Computed values

formula; space group; method; result
FePd6Ag; P4/mmm; DFT-r2SCAN; "nearest neighbours (Fe–Pd) 2.70 Å; nearest neighbours (Pd–Pd) 2.70 Å; nearest neighbours (Pd–Ag) 2.77 Å"
SrV2O6 (strontium metavanadate); P-31m; DFT-r2SCAN; "hole mass (in the ab plane) 1.8 m_e; hole mass (along c) 1.4 m_e"